DFT results

formula	symmetry	system	theory	remark	classical electron capture barrier at charge +1 from the configuration coordinate diagram [eV]	Marcus barrier height for electron trapping at the defect with charge +1 [eV]
monoclinic HfO2	P21/c	Ba on Hf's site next to Ta on Hf's site, net spin 0 μB at charge +1 and 1 μB at charge 0	DD-r2SCAN	one charge is never the lowest (negative U); from an extrapolated curve; such barriers missed their lab check, and real ones can be far lower	0.04	0.15